Compound & Space group & Method & Result \\
\hline
rhombohedral Cs4CaZn3F12 & R-3m & r2SCAN shifted to the HSE06 gap & refractive index at long wavelengths 1.52; electronic permittivity 2.31; refractive index at 589 nm 1.53; birefringence at long wavelengths 0.003; birefringence at 589 nm 0.003; Abbe number 91 \\
monoclinic MnPd8Pt2 & C2/m & DFT-r2SCAN & magnetisation 0.50 T; spin polarisation at Fermi level -35 % \\
cubic PdCu2Au & Fm-3m & DFT-r2SCAN & mean Bader basin volume (Pd) 15.7 Å³; mean Bader basin volume (Cu) 10.8 Å³; mean Bader basin volume (Au) 18.0 Å³ \\
orthorhombic SrAu5Al2 & Immm & DFT-r2SCAN & volume 20.3 Å³ per atom \\
Y4ScAg & P4/mmm & DFT-r2SCAN & states at the Fermi level per eV per atom of its element (Y 4d) 0.92; states at the Fermi level per eV per atom of its element (Sc 3d) 0.98; states at the Fermi level per eV per atom of its element (Ag 4d) 0.049 \\
hexagonal ScAuZn & P-6m2 & DFT-r2SCAN & mean Bader basin volume (Sc) 11.4 Å³; mean Bader basin volume (Au) 25.8 Å³; mean Bader basin volume (Zn) 16.7 Å³ \\
WMn8Ru3 & P3m1 & DFT-r2SCAN & states at Fermi level with spin-orbit coupling 0.79 per eV per atom; cohesive energy with spin-orbit coupling 4.22 eV/atom \\
triclinic YFeW2O8 & P-1 & DFT-HSE06 & sizes of the largest moments within atomic spheres (Fe) 3.35 μB; sizes of the largest moments within atomic spheres (W) 0.37 μB \\
tetragonal GeSi3 & P-4m2 & DFT-r2SCAN & shear modulus 66.2 GPa; Young's modulus 160 GPa; Poisson ratio 0.21; density 3.14 g/cm³; hydrostatic bulk modulus 90.8 GPa; universal anisotropy index 0.24 \\
orthorhombic CsPbInSe3 & Cmcm & r2SCAN+rVV10 & field gradient Vzz (Cs) 3.18 ×10²¹ V/m²; field gradient's asymmetry (Cs) 0.19; quadrupole coupling size (Cs) 0.264 MHz; highest NQR line (Cs) 0.056 MHz; field gradient Vzz (Pb) 13.1 ×10²¹ V/m²; field gradient's asymmetry (Pb) 0.14 \\
triclinic V25O32 & P1 & r2SCAN+U & electron mass (along [101]) 5.0 m_e \\
hexagonal MgHf4SnC2 & P-6m2 & DFT-r2SCAN & absorption of a small sphere in water (400 to 700 nm) 19 μm²/μm³; absorption of a small sphere in water (700 to 1350 nm) 6.1 μm²/μm³ \\
orthorhombic VRuP & Pnma & DFT-r2SCAN & states at the Fermi level per eV per atom of its element (V 3d) 0.50; states at the Fermi level per eV per atom of its element (Ru 4d) 0.21; states at the Fermi level per eV per atom of its element (P 3p) 0.049 \\
CaCrO(PO4) & C2/c & r2SCAN+U & volume 11.2 Å³ per atom \\
Ra2ScTaO6 & Fm-3m & DFT-HSE06 & calculated band gap 4.70 eV \\
monoclinic RbK3Na2Br6 & C2/m & DFT-HSE06 & calculated least direct gap 5.45 eV; calculated band gap with spin-orbit coupling 5.28 eV; calculated least direct gap with spin-orbit coupling 5.28 eV \\